Calculated properties

A neutral S vacancy (site 3 of 5) in Hf2Sn2S7Te in Cm (24-atom cell, from the pure elements) was studied in DFT-r2SCAN, where its defect formation enthalpy ΔH_f equals 1.88 eV.
Within MACE-MPA-0 (machine-learned potential), a neutral H interstitial in AlSb in P1 (30-atom cell, Sb-rich) is found to have a defect formation enthalpy ΔH_f of 0.18 eV.
Within PBE+D3(BJ), a neutral S-site vacancy in rock-salt MgS in Fm-3m (supercell size: 54 atoms, chemical potential limit: Mg-rich) (remark: doubtful: it includes the strain energy of another functional's geometry) is found to have a defect formation enthalpy ΔH_f of 1.53 eV.
Within DFT (LDA), a neutral O-site vacancy (site 4 of 6) in orthorhombic ordered Hf0.75Zr0.25O2 in Pmm2 (24 atoms per supercell, pure elements as reference) (remark: doubtful: it includes the strain energy of another functional's geometry) is found to have a defect formation enthalpy ΔH_f of 6.67 eV.